Computed values

We ran r²SCAN + spin-orbit coupling on electrons in KBN2H6 [P21] and found that its Seebeck coefficient at 900 K (doping 1e+18 per cm³) is -734 μV/K, its Seebeck coefficient at 900 K (doping 1e+19 per cm³) is -536 μV/K, its Seebeck coefficient at 900 K (doping 1e+20 per cm³) is -339 μV/K and its Seebeck coefficient at 900 K (doping 1e+21 per cm³) is -151 μV/K.